Computed values

At the r2SCAN meta-GGA level, tetragonal Zr5Ru4Au (P4/mmm, tetragonal) shows a CIELAB lightness of 76, an a* value of 1, a b* (CIELAB color) of 4 and a colour coordinate C* (CIELAB) of 4.

At the r2SCAN meta-GGA level, orthorhombic Pt2Cu3Ga8 (Cmmm, orthorhombic) shows a CIELAB lightness of 84, an a* value of 0.00, a b* (CIELAB color) of 1 and a colour coordinate C* (CIELAB) of 1.

According to r2SCAN meta-GGA, trigonal Sr2PtZn6 (P-3m1, trigonal) has a CIELAB lightness of 87, an a* value of -2, a b* (CIELAB color) of 4 and a colour coordinate C* (CIELAB) of 4.

According to r2SCAN meta-GGA, tetragonal Mg3NiPd2 (P4/mmm, tetragonal) has a CIELAB lightness of 81, an a* value of 5, a b* (CIELAB color) of 7 and a colour coordinate C* (CIELAB) of 8.

At the r2SCAN meta-GGA level, monoclinic Hf4Ni2S (C2/m, monoclinic) shows a CIELAB lightness of 76, an a* value of 3, a b* (CIELAB color) of 5 and a colour coordinate C* (CIELAB) of 5.

At the r2SCAN meta-GGA level, monoclinic MgPd2Ga8 (C2/m, monoclinic) shows a CIELAB lightness of 87, an a* value of 0.00, a b* (CIELAB color) of -1 and a colour coordinate C* (CIELAB) of 1.

At the r2SCAN meta-GGA level, CaLa6In5 (Immm) shows a CIELAB lightness of 80, an a* value of 1, a b* (CIELAB color) of 2 and a colour coordinate C* (CIELAB) of 2.

At the r2SCAN meta-GGA level, orthorhombic ordered Hf0.5Zr0.5Ir (Cmcm, orthorhombic) shows a CIELAB lightness of 76, an a* value of 0.00, a b* (CIELAB color) of 4 and a colour coordinate C* (CIELAB) of 4.

At the r2SCAN meta-GGA level, Hf5ZrC4 (C2/m) shows a CIELAB lightness of 71, an a* value of 3, a b* (CIELAB color) of 5 and a colour coordinate C* (CIELAB) of 6.

According to r2SCAN meta-GGA, CoPt3 (P-6m2) has a CIELAB lightness of 85, an a* value of 1, a b* (CIELAB color) of 1 and a colour coordinate C* (CIELAB) of 2.

According to r2SCAN meta-GGA, orthorhombic Rh2In3 (Immm, orthorhombic) has a CIELAB lightness of 72, an a* value of 5, a b* (CIELAB color) of 5 and a colour coordinate C* (CIELAB) of 7.

At the r2SCAN meta-GGA level, monoclinic NiAu2Ga2 (P21/m, monoclinic) shows a CIELAB lightness of 83, an a* value of 0.00, a b* (CIELAB color) of 1 and a colour coordinate C* (CIELAB) of 1.

At the r2SCAN meta-GGA level, tetragonal TiNi4Al3 (P4/mmm, tetragonal) shows a CIELAB lightness of 75, an a* value of -2, a b* (CIELAB color) of -2 and a colour coordinate C* (CIELAB) of 3.

At the r2SCAN meta-GGA level, TiIrPdAl (F-43m) shows a CIELAB lightness of 71, an a* value of -3, a b* (CIELAB color) of 1 and a colour coordinate C* (CIELAB) of 3.

At the r2SCAN meta-GGA level, orthorhombic YNi4Ga (Cmmm, orthorhombic) shows a CIELAB lightness of 83, an a* value of -2, a b* (CIELAB color) of 6 and a colour coordinate C* (CIELAB) of 6.

At the r2SCAN meta-GGA level, orthorhombic MgNi5B2 (Immm, orthorhombic) shows a CIELAB lightness of 82, an a* value of 0.00, a b* (CIELAB color) of 9 and a colour coordinate C* (CIELAB) of 9.

At the r2SCAN meta-GGA level, hexagonal MgNi2 (P63/mmc, hexagonal) shows a CIELAB lightness of 84, an a* value of 0.00, a b* (CIELAB color) of 5 and a colour coordinate C* (CIELAB) of 5.

According to r2SCAN meta-GGA, sudburyite (PdSb) (P63/mmc, hexagonal) has a CIELAB lightness of 87, an a* value of -3, a b* (CIELAB color) of 11 and a colour coordinate C* (CIELAB) of 11.

According to r2SCAN meta-GGA, Pd8Sn2Te (I4/mmm) has a CIELAB lightness of 82, an a* value of 1, a b* (CIELAB color) of 5 and a colour coordinate C* (CIELAB) of 5.

According to r2SCAN meta-GGA, monoclinic MgPd6Sb2 (C2/m, monoclinic) has a CIELAB lightness of 76, an a* value of 3, a b* (CIELAB color) of 4 and a colour coordinate C* (CIELAB) of 5.

At the r2SCAN meta-GGA level, cubic ScCu2Zn (Fm-3m, cubic) shows a CIELAB lightness of 79, an a* value of 13, a b* (CIELAB color) of 26 and a colour coordinate C* (CIELAB) of 29.

At the r²SCAN+rVV10 level, monoclinic Ge2SbS3 (P21/m, monoclinic) shows a CIELAB lightness of 65, an a* value of -3, a b* (CIELAB color) of -5 and a colour coordinate C* (CIELAB) of 5.

According to r2SCAN meta-GGA, Nb2MoRh (P4/mmm) has a CIELAB lightness of 85, an a* value of 0.00, a b* (CIELAB color) of 6 and a colour coordinate C* (CIELAB) of 6.

According to r2SCAN meta-GGA, orthorhombic La6Mg5Al (Cmmm, orthorhombic) has a CIELAB lightness of 81, an a* value of 3, a b* (CIELAB color) of 1 and a colour coordinate C* (CIELAB) of 3.

According to r2SCAN meta-GGA, tetragonal ordered Sr0.75Ca0.25Zn (P4/mmm, tetragonal) has a CIELAB lightness of 82, an a* value of -2, a b* (CIELAB color) of 1 and a colour coordinate C* (CIELAB) of 2.

At the r2SCAN meta-GGA level, hexagonal Ba3PdIn3Sn2 (P-62m, hexagonal) shows a CIELAB lightness of 77, an a* value of 1, a b* (CIELAB color) of -1 and a colour coordinate C* (CIELAB) of 1.

According to r2SCAN meta-GGA, BaMg2Pb2 (P4/nmm) has a CIELAB lightness of 77, an a* value of -4, a b* (CIELAB color) of -6 and a colour coordinate C* (CIELAB) of 8.

According to r2SCAN meta-GGA, rhombohedral Ca2Au5Zn12 (R-3m, rhombohedral) has a CIELAB lightness of 88, an a* value of 1, a b* (CIELAB color) of 4 and a colour coordinate C* (CIELAB) of 4.

At the r2SCAN meta-GGA level, cubic Sr2Mg6IrPt (Fm-3m, cubic) shows a CIELAB lightness of 75, an a* value of 0.00, a b* (CIELAB color) of -4 and a colour coordinate C* (CIELAB) of 4.

At the r2SCAN meta-GGA level, tetragonal LaNiPdGe2 (P4/nmm, tetragonal) shows a CIELAB lightness of 75, an a* value of -3, a b* (CIELAB color) of 10 and a colour coordinate C* (CIELAB) of 10.

At the r2SCAN meta-GGA level, tetragonal MnCuAl2 (P4/mmm, tetragonal) shows a CIELAB lightness of 77, an a* value of -2, a b* (CIELAB color) of 2 and a colour coordinate C* (CIELAB) of 3.

At the r2SCAN meta-GGA level, LaPdAl4 (Pmma) shows a CIELAB lightness of 82, an a* value of -1, a b* (CIELAB color) of -1 and a colour coordinate C* (CIELAB) of 1.